Simulation summary

At the r2SCAN level, Si1 Y2 [Pnma] (no spin) shows a ΔHf of -0.6 eV per atom. At the r2SCAN level, Mg4 N4 Ta1 [P21/c] shows a ΔHf of -1.1 eV per atom. At the r2SCAN level, Ir1 La1 O5 Y1 [Pmmn] shows a ΔHf of -2.6 eV per atom. At the r2SCAN level, Au1 F1 [C2/m] shows a ΔHf of -0.7 eV per atom. According to r2SCAN+U, Mn1 O5 Si1 Sr1 [Cmce] has a ΔHf of -2.8 eV per atom. At the r2SCAN level, Sr2ScO3 [P4/nmm] shows a ΔHf of -3.1 eV per atom. At the r2SCAN level, Co1 Li2 Sn5 [I-42d] shows a ΔHf of 0.0 eV per atom. According to r2SCAN, Al8 Fe3 Li1 Pd4 [Pm-3m] has a ΔHf of -0.6 eV per atom. At the r2SCAN level, Na15CaIn4O9F11 [Pm] shows a ΔHf of -2.5 eV per atom. According to r2SCAN, Al2 Ca3 Co5 Si5 [I4mm] has a ΔHf of -0.5 eV per atom. According to r2SCAN, In3 N5 Ti2 [P-3] has a ΔHf of -0.8 eV per atom. According to r2SCAN+U+rVV10, Mn(O2)(OH)2·2H2O [P21/c] has a ΔHf of -1.1 eV per atom. At the r2SCAN+U level, Ba1 F7 La1 Mn1 [P21] shows a ΔHf of -3.9 eV per atom. According to r2SCAN, orthorhombic OsB2 has a ΔHf of -0.2 eV per atom. According to r2SCAN, Ag3GaSiO5 [P-1] has a ΔHf of -1.4 eV per atom. According to r2SCAN, Co1 Cr2 Ga1 [P42/mmc] has a ΔHf of 0.0 eV per atom. According to r2SCAN, As2 Fe1 Pd1 Y1 [P3m1] has a ΔHf of -0.8 eV per atom. At the r2SCAN+rVV10 level, N4 Sn2 Ta1 Y1 [C2/c] shows a ΔHf of -0.8 eV per atom. According to r2SCAN, Y3FeC4 [Immm] has a ΔHf of -0.3 eV per atom. According to rev-vdW-DF2, NO2 [Pnma] has a ΔHf of -0.2 eV per atom. According to r2SCAN+rVV10, IrTaO5 [P4/nmm] has a ΔHf of -1.7 eV per atom. At the r2SCAN+U+rVV10 level, Co1 In1 O5 Te1 [P1] shows a ΔHf of -1.4 eV per atom. At the r2SCAN level, O1 S3 V2 [P21/m] shows a ΔHf of -1.4 eV per atom. At the r2SCAN level, Mo1 O6 Pd1 Ru1 [P1] shows a ΔHf of -1.4 eV per atom.